Formula; Case; Functional; Length of the new Hf-O bond in the product [Å]
hydroxylated m-HfO2(-111) with 2.3 terminal and 2.3 bridging OH groups per nm²; "reaction O-Hf(NEtMe)3* + O → O-HfO(NEtMe)2* + NEtMe (ligand's substitution by a radical; following O-H* + Hf(NEtMe)4 → O-Hf(NEtMe)3* + HNEtMe; the grafted Hf is bonded to two O of the surface), surface cell area 1.31 nm²"; r²SCAN+rVV10; 1.91